formula & system & method & result \\
\hline
gaseous GaCl2(OtBu) & name: (tert-butoxo)dichlorogallium & ωB97X-D3(BJ) & shortest centre–ligand Ga–Cl bond distance 2.113 Å; longest centre–ligand distance r$_{max}$(Ga–Cl) 2.124 Å; Ga–O interatomic distance 1.754 Å; θ_Cl-Ga-Cl 117 degrees; smallest ∠(Cl–Ga–O) 116 degrees; θ$_{max}$(Cl–Ga–O) 126 degrees \\
gaseous GaCl3(PH3)⁻ & doublet, in loosely held pieces, anion of: trichloro(phosphine)gallium & ωB97X-D3(BJ) & Ga-Cl distance (min.) 2.250 Å; Ga–P interatomic distance 4.324 Å \\
gaseous GaCl2(OPh)⁺ & doublet, cation of: dichloro(phenoxo)gallium & ωB97X-D3(BJ) & shortest centre–ligand Ga–Cl bond distance 2.067 Å; longest centre–ligand distance r$_{max}$(Ga–Cl) 2.081 Å; Ga–O interatomic distance 1.864 Å; θ_Cl-Ga-Cl 135 degrees; smallest ∠(Cl–Ga–O) 111 degrees; θ$_{max}$(Cl–Ga–O) 114 degrees \\
gaseous GaCl3(OH2) & - & PBE0-D3(BJ) & shortest Ga-Cl distance, centre to ligand 2.120 Å; longest Ga-Cl bond length, centre to ligand 2.142 Å; Ga-O internuclear separation (center-ligand) 2.079 Å; intrinsic atomic orbital partial charge on the central gallium 0.82 e; net atomic charge of the central gallium atom by Bader partitioning 1.70 e \\
gaseous GaCl2(OSiH3)⁻ & doublet, anion of: dichloro(siloxo)gallium & ωB97X-D3(BJ) & shortest centre–ligand Ga–Cl bond distance 2.253 Å; longest centre–ligand distance r$_{max}$(Ga–Cl) 2.265 Å; Ga–O interatomic distance 1.854 Å; θ_Cl-Ga-Cl 108 degrees; smallest ∠(Cl–Ga–O) 104 degrees; θ$_{max}$(Cl–Ga–O) 107 degrees \\